First-principles data

| crystal | space group | functional | calculated smallest direct gap [eV] |
|---|---|---|---|
| Bi$_2$InS$_4$I | C2/m, monoclinic | rSCAN | 1.665 |